Calculated properties

monoclinic HfO2 (P21/c), Al on Hf's site next to N on O's site, charge +1, spin 1/2, on the O site with 3 Hf at a mean 2.08 Å, about C1 symmetry, nucleus: Al with 4 O at 1.86 to 1.89 Å and 1 N at 1.88 Å, part of the defect, 1.88 Å from the atom with the most spin by PBEsol on HSE06 geometries (remark: this charge is never the stable one; the isotropic part lacks core polarization) => isotropic ²⁷Al hyperfine coupling a -25.4 MHz, axial ²⁷Al hyperfine coupling b (A∥ = a + 2b) 1.26 MHz
gaseous YMe2(OH), name: hydroxodimethylyttrium by B2GP-PLYP-D3(BJ)//ωB97X-D3(BJ) (remark: not checked against measurements) => vertical ionization energy 8.26 eV, adiabatic ionization energy 7.66 eV, vertical electron affinity 0.43 eV, adiabatic electron affinity 0.66 eV, anion vertical detachment energy 0.75 eV
Si(OEt)4 adsorbed on Ru(0001), with a quarter layer of O in hcp hollows (2×2), adsorbed as the whole molecule, 0.99 per square nanometre by rev-vdW-DF2 => shortest bond from adsorbate O to surface Ru 2.47 Å
CrB-type CaSi (Cmcm), r2SCAN structure, axes c < a < b by LAK + Boltzmann transport with a constant mean free path (remark: the same calculation in r2SCAN missed its lab check; the mean Hall coefficient's sign depends on the scattering that is assumed; so anisotropic that a polycrystal's value can lie far from the mean) => ordinary weak-field Hall coefficient at 295 K (negative if electron-like) (field along a) -15.8 ×10⁻¹⁰ m³/C, ordinary weak-field Hall coefficient at 295 K (negative if electron-like) (field along b) 9.27 ×10⁻¹⁰ m³/C, ordinary weak-field Hall coefficient at 295 K (negative if electron-like) (field along c) 0.087 ×10⁻¹⁰ m³/C, ordinary weak-field Hall coefficient at 295 K (negative if electron-like) (averaged over directions) -2.15 ×10⁻¹⁰ m³/C
RP-type layered perovskite Ba$_{2}$HfO$_{4}$, (001) film biaxially strained by 0%, I4/mmm structure, indexed on the parent RP cell with a ≤ b, single domain, clamped at constant strain, 0 K by r2SCAN+rVV10 with PBEsol's Born charges and ε∞ (remark: not checked against measurements) => mean static permittivity 27.0, static permittivity normal to the film 18.1, static permittivity along a 31.4, static permittivity along b 31.4, static permittivity along c 18.1
Ga$_{2}$O$_{3}$ with an amorphous structure, Ga atom (bonded to 4 O; 3.67 Å from the defect) at an O vacancy holding one H (charge +1; as H on metal; the missing O was bonded to 4 Ga; nearest metals Ga at 1.8 Å, Ga at 2.1 Å, Ga at 2.2 Å, Ga at 2.3 Å and Ga at 3.4 Å) by DFT (r2SCAN) (remark: not checked against measurements; a learned potential made the glass; without the cell's charged background, about 0.2 eV higher per unit of positive charge; with the core hole its sign may differ) => initial-state Ga 1s binding-energy shift (relative to its element's mean in the defect-free film) 0.37 eV, initial-state Ga 1s binding-energy shift (relative to the same atom without the defect) 0.19 eV
the aqueous cleavage of the Zr-O bond of Zr(OH)3-OSi(OH)3 (a cluster model of a silicate of Zr) by water, 3 further explicit waters, in pure water, hydrolysis by LC-ωPBE-D3(BJ)/SMD//B3LYP-D4 (remark: this method missed its lab check; includes the metal's uptake of water; the metal may hold too few waters; forms with a further bridge, which can be much lower, were left out) => Gibbs energy of the reactant complex relative to the separated reactants (25 °C) -31.3 kJ/mol, Gibbs energy of the transition state relative to the separated reactants (Zr-O breaks, 25 °C) 18.6 kJ/mol, Gibbs energy of the product complex relative to the separated reactants (25 °C) -9.8 kJ/mol
near-interfacial V_O in an amorphous ZrO$_{2}$/SiO$_{2}$ bilayer, both layers amorphous, 2.7 Å into the amorphous ZrO2 from interface 1, total charge +1, reaction: H in the O vacancy → the vacancy + H on a nearby anion by DFT (r2SCAN) (remark: one path at one site in one model; the products have a lower arrangement; only H's modes are counted; not checked against measurements) => zero-point correction to the forward barrier (with hydrogen) 0.052 eV, zero-point correction to the forward barrier (with deuterium) 0.037 eV, zero-point correction to the reverse barrier (with hydrogen) -0.055 eV, zero-point correction to the reverse barrier (with deuterium) -0.039 eV, zero-point correction to the reaction energy (with hydrogen) 0.107 eV, zero-point correction to the reaction energy (with deuterium) 0.076 eV
zinc-blende BP (F-43m), Ge on B's site, charge +1, no free-carrier scattering, 1e20 defects/cm³, 300 K, relaxation-time approximation by r2SCAN + T-matrix and Boltzmann transport (remark: this method missed its lab check on dopants that give free carriers) => phonon frequency (below which 50% of the heat is carried) 3.5 THz, phonon mean free path (below which 50% of the heat is carried) 360 nm
3C-SiC (space group F-43m) doped with 1.5×10²¹ cm⁻³ Al occupying 3.12% of the Si sites, neutral dopants arranged periodically, fixed undoped r2SCAN cell, without spin-orbit interaction by HSE06 on r2SCAN geometries (remark: not checked against measurements) => Fermi level below the valence band edge 0.149 eV, Fermi level below the conduction band edge 2.316 eV
Si$_{27}$C$_{18}$O$_{45}$H$_{54}$ supercell representing low-k OSG (SiCOH) with 2 terminal methyls per 3 Si, one Ar atom, at the bottleneck of one simulation cell, centered 1.71 Å from the nearest atom of the unperturbed glass, shortest guest–host contact Ar···H 2.58 Å by r2SCAN+rVV10 (remark: not checked against measurements; the glass is a bond-switching model) => barrier to permeation (highest point of the easiest path through the glass, relative to the free gas) 0.01 eV, barrier to diffusion (highest point of the easiest path through the glass, relative to the lowest site) 0.18 eV, zero-point correction to the barrier to permeation 0.01 eV
amorphous Al$_{2}$O$_{3}$ surface with an OH density of 7.2 nm⁻², bis(ethylcyclopentadienyl)ruthenium adsorbed on a full inhibitor layer of butylphosphonic acid (bound by BuPO3H2 + OH* → PC4H10O3* + H2O; 5.4 per nm²), less one molecule per cell,, 1.11 nm² periodic slab model by optB88-vdW//r2SCAN+rVV10 (remark: not checked against measurements; one patch of a glass that a learned potential made; the reference layer relaxed to a lower form; the slab has a lower form) => molecular adsorption energy (negative if bound) -1.13 eV
bare ZrN(100), etch step *NH + HCl(g) → Cl (on 1 Zr) + *NH-H (HCl splitting its H-Cl bond; once the site has reacted with 1 HCl), 1.36 nm² cell by r2SCAN+rVV10 => Bader charge of the reacting Zr atom at the transition state 2.00 e, Bader charge of the reacting N atom at the transition state -1.73 e, Bader charge of the reacting Cl atom at the transition state -0.49 e, Bader charge of the reacting H atom at the transition state 0.35 e
InGaZnO$_{4}$ with an amorphous structure, O atom (bonded to 1 In, 2 Ga and 1 Zn; 2.61 Å from the defect) at interstitial H (charge -1; as H on metal; nearest metals Zn at 1.7 Å, In at 1.9 Å, Zn at 2.4 Å, In at 3.1 Å and Ga at 3.5 Å) by LAK on r2SCAN geometries (remark: such values missed their lab check; a learned potential made the glass; usually not the lowest form at this charge; the sign means little, as η is near 1) => quadrupole coupling C_Q of ¹⁷O 2.35 MHz
gas-phase reaction HfCpCl3 + Si(O)(OSiH3)2 → Hf(OSiCl(OSiH3)2)CpCl2, second reactant: a molecular model of a silanone, which is an Si=O; surface modeled: silica by PBE0-D3(BJ)//ωB97X-D3(BJ) (remark: not checked against measurements) => reaction enthalpy at 298 K -294.9 kJ/mol
clean (001) face of TiSi$_{2}$ in the C54 structure, surface Ti atom (bonded to 8 Si, and to N of the adsorbate; level with the adsorbate-free surface's top heavy atom) beside intact adsorbed NF3, adsorbate coverage of 0.64 per nm² by PBEsol ΔSCF on r2SCAN+rVV10 geometries (remark: its lab check passed, but had no case like this; the thin slab distorts; the surface is metastable, as it has a lower form; its calibration, in a metal, may not carry over; at best metastable, as a reacted form is lower) => core-level Ti 2p3/2 binding energy (from the Fermi level, calibrated to one measured line) 453.75 eV
gaseous Mo(OMe), name: methoxomolybdenum by ωB97M-V without VV10//ωB97X-D3(BJ) => dipole moment 1.80 D
gas-phase dissociative electron attachment e⁻ + TiCp(OMe) → Ti(OMe) + Cp⁻ by PBE0-D3(BJ)//ωB97X-D3(BJ) (remark: not checked against measurements; a ground state's spin is unsure) => thermochemical threshold energy at 0 K 2.77 eV
H$_{2}$O(a) + Cl(a) → HCl(a) + OH(a) on Al$_{3}$Ti(110) (Al-terminated) by rev-vdW-DF2 => O-H distance in the transition state (breaking bond) 1.38 Å, H-Cl distance in the transition state (forming bond) 1.47 Å, magnitude of the transition state's imaginary frequency (rigid slab) 305 cm-1, net Bader charge on the adsorbate in the transition state -0.97 e, zero-point correction to the forward barrier -0.12 eV
amorphous SiO2 with 4.1 OH per nm², band of the O-H stretch of hydrogen-bonded OH bonded to Si (one mode per cell) at the reacting site before the step O-H* + (O)2HfCl2* → (O)3HfCl* + HCl (earlier: HfCl4 binds at O-H and loses Cl as HCl, then the grafted group loses Cl as HCl to another O-H), 1.5 nm² cell by rev-vdW-DF2 (remark: one small patch, and a learned potential made the glass) => mean length of the stretching bonds 0.981 Å
bcc Fe (Im-3m), Al on Fe's site by RPBE (remark: this method missed its lab check) => relaxation volume 4.1 Å³, slope of the formation energy with tensile biaxial strain in the (110) plane -50 meV/%, slope of the formation energy with tensile strain under uniaxial stress along [100] -13 meV/%
[WO(OH)3(H2O)2](aq), spin doublet, distorted octahedral coordination by ωB97M-V/SMD//B3LYP-D4 with no outer waters => HOMO energy -7.814 eV, LUMO energy (may be a diffuse state) 0.632 eV, continuum solvation energy -193.9 kJ/mol, dipole moment 13.62 D
gaseous In(MeCp)Me, name: methyl(methylcyclopentadienyl)indium by binary-encounter-Bethe (BEB) theory on Hartree-Fock orbitals with an ωB97M-V threshold (remark: not checked against measurements) => total electron-impact ionization cross section at 50 eV 20.2 Å², total electron-impact ionization cross section at 70 eV 21.2 Å², total electron-impact ionization cross section at 100 eV 20.5 Å², total electron-impact ionization cross section at 200 eV 16.2 Å², total electron-impact ionization cross section at 500 eV 9.59 Å², total electron-impact ionization cross section at 1000 eV 5.85 Å²
gas-phase ion-pair formation e⁻ + Co(CO)(NO)(CNMe) → Co(NO)(CNMe)⁻ + CO⁺ + e⁻, CNMe: methyl isocyanide by ωB97M-V//ωB97X-D3(BJ) (remark: not checked against measurements; spin-contaminated) => thermochemical threshold energy at 0 K 14.43 eV